We ran HISS on an O vacancy near the interface of SiO2 on 4H-SiC(1-100) (1.2 Å into the amorphous SiO2 from interface 2, at a site bonded to 2 Si) (remark: one site in one model; a metastable level in HSE06; the same calculation in HSE06 missed its lab check) and found that its transition level above valence band of 4H-SiC (+2/+1) is 0.50 eV and its transition level above valence band of 4H-SiC (+1/0) is 0.33 eV.